- amorphous oxide with a metal composition of In:Ga:Zn = 1:3:6, O atom (neighbours Ga at 1.80 Å (which has 3 O), Ga at 1.89 Å (4 O), Zn at 2.13 Å (4 O); 2.6 Å from the defect) at an O vacancy (charge +1; the missing O was bonded to 1 Ga and 3 Zn; nearest metals Ga at 1.8 Å, Zn at 1.9 Å, Zn at 2.1 Å, Zn at 2.6 Å and Ga at 3.1 Å): LAK on r²SCAN geometries (remark: a learned potential made the glass; this form is never the stable one in HSE06) s-projected atomic spin population (PAW sphere) 0.011 electrons, np↑ − np↓ within the atomic PAW sphere 0.080 electrons
- the reaction Ti(N(CH3)2)3Cp(g) + 4 AlH3(N(CH3)3)(g) → Al3Ti(s) + AlCp(g) + 4 N(CH3)3(g) + 3 HN(CH3)2(g) + 9/2 H2(g): ωB97M(2) with measured sublimation enthalpies and rev-vdW-DF2's formation energy of the solid (remark: the same calculation in ωB97M-V missed its lab check) reaction enthalpy at 298 K 1.86 eV
- a-InGaO (In:Ga = 2:1), Ga atom (bonded to 5 O; 3.13 Å from the defect) at an O vacancy holding two H (charge 0; as two H on metals; the missing O was bonded to 3 In and 1 Ga; nearest metals Ga at 1.9 Å, In at 2.2 Å, In at 2.3 Å, In at 2.5 Å and In at 3.4 Å): r²SCAN (remark: not checked against measurements; a learned potential made the glass; with the core hole its sign may differ) Ga 1s binding energy shift in the initial-state approximation, relative to the Ga mean in the pristine film -0.13 eV, Ga 1s BE shift (initial state only, same atom, defective minus pristine) 0.07 eV
- gaseous MoEtCl4, name: tetrachloro(ethyl)molybdenum: ωB97X-D3(BJ) lowest Hirshfeld spin population on a single Cl atom 0.00, maximum Hirshfeld Nα − Nβ on one Cl atom 0.07
- free-standing Hf0.5Zr0.5O2 slab (parent phase: monoclinic P21/c, orientation: (001), cation layers: 6), alternating Hf/Zr planes, under -1.5% in-plane biaxial strain, no adsorbates: HSE06 on r²SCAN+rVV10 geometries (remark: this method missed its lab check; the k-mesh can miss a band edge) ionisation energy I from bulk Ev at the face with higher E_vac 8.60 eV, E_vac − E_VBM(bulk) on the side with the lower vacuum level 8.49 eV
- wurtzite AlN co-doped with Ca (8.33% of cation sites) and Si (8.33% of cation sites), ε = -1% (biaxial), (0001) film, Al40Ca4Si4N48 SQS supercell, collective wurtzite-to-wurtzite inversion via the layered-hexagonal geometry: r²SCAN (remark: the same calculation in r2SCAN+rVV10 missed its lab check; real films switch at far lower fields) intrinsic Ec from the steepest slope of the path (forward) 44.3 MV/cm, intrinsic coercive field from the maximum slope of the switching path, backward 45.0 MV/cm
- CNH2* → CNH* + H* on Mo(111): harmonic transition-state theory on RPBE//rev-vdW-DF2 log10 of the forward rate coefficient in s⁻¹ at 200 °C 5.3, log10 of the forward rate coefficient in s⁻¹ at 300 °C 6.7, log10 of the forward rate coefficient in s⁻¹ at 400 °C 7.8, lg(k_rev/s⁻¹) at 300 °C, site-normalised, unit coverages 2.0
- dissociation of [Cu(H2PO4)(H2O)5]⁺ into [Cu(HPO4)(H2O)4], H2O and H⁺ in water, ligand, in any protonation state: phosphate: LC-ωPBE-D3(BJ)/SMD//B3LYP-D4 with no outer waters and a literature proton hydration energy (remark: the same calculation in ωB97M-V/SMD missed its lab check; the method's mean absolute error on like measurements is 4.1 log units) pK_a at 25 °C 2.5
- reactant complex of the gas-phase oxidative addition Ru(tmm)(CO)2 + N2H4 → Ru(NH2)2(tmm)(CO)2, singlet; tmm: trimethylenemethane: PW6B95-D3(BJ)//ωB97X-D3(BJ) (remark: not checked against measurements) ΔH(298 K) relative to separated reactants -118.6 kJ mol⁻¹
- gaseous SiMe(SH), name: methyl(sulfanyl)silicon: ωB97X-D3(BJ) Si partial atomic charge (Hirshfeld) 0.17 e, methyl ligand Hirshfeld charge q(Me) -0.10 e, Hirshfeld charge q(SH) -0.07 e
- free pair of neutral vanadium and niobium atoms, lowest-energy state found, with respect to the isolated atoms: scalar-relativistic LDA (remark: not checked against measurements) V(r = 1.2 Å) 28.79 eV, V(r = 1.3 Å) 13.55 eV, V(r = 1.4 Å) 4.438 eV, V(r = 1.5 Å) -0.691 eV, V(r = 1.6 Å) -3.529 eV, V(r = 1.8 Å) -5.389 eV
- single S-for-Mo substitution 1.5 Å under the terminating Si plane of Mo3Si(110), S does not stay on-site when relaxed: rev-vdW-DF2 height of the sulfur atom over the uppermost atoms of the pristine surface -0.30 Å, S displacement from the ideal lattice site 1.23 Å, nearest-neighbor S–Si distance 2.40 Å, nearest-neighbor S–Mo distance 2.54 Å, q_Bader(S) -0.95 e, maximum host-atom displacement 0.23 Å
- N vacancy with added O near the interface of SiO2 on the polar faces of GaN, 1.3 Å from the SiO2/Ga-face GaN(0001) interface (interface 1), on the GaN side: TASK (remark: one site in one model; the same calculation in HSE06 missed its lab check) thermodynamic charge transition level ε(+1/0) referenced to the GaN valence band maximum 2.05 eV, thermodynamic charge transition level ε(0/-1) referenced to the GaN valence band maximum 2.75 eV
- H_i in a-Ga2O3, q = +1, H attached to an O that binds Ga at 1.88 Å and 2.08 Å, with the second-nearest O 1.73 Å from H: r²SCAN (remark: a learned potential made the glass; this method's wavenumbers just missed their lab check) O-H stretching frequency in the harmonic approximation 3434 cm⁻¹, oxygen–hydrogen bond length 0.977 Å, net Bader charge of H 0.60 e
- free pair of neutral silver and indium atoms, lowest-energy state found, classical scattering from the repulsive branch, In incident on Ag at rest, as a function of laboratory energy: scalar-relativistic r²SCAN (remark: not checked against measurements) Sn(E = 206 eV) 555 eV Å², Sn(E = 619 eV) 1080 eV Å², Sn(E = 2064 eV) 2000 eV Å², Sn(E = 6193 eV) 3290 eV Å²
- free pair of neutral carbon and zirconium atoms, positive sign corresponds to δ+ on Zr, lowest electronic state obtained: scalar-relativistic r²SCAN electric dipole moment at an internuclear distance of 0.9 Å 2.74 D, electric dipole moment at an internuclear distance of 1 Å 3.27 D, electric dipole moment at an internuclear distance of 1.1 Å 3.09 D, electric dipole moment at an internuclear distance of 1.2 Å 4.16 D, electric dipole moment at an internuclear distance of 1.3 Å 4.97 D, electric dipole moment at an internuclear distance of 1.4 Å 5.77 D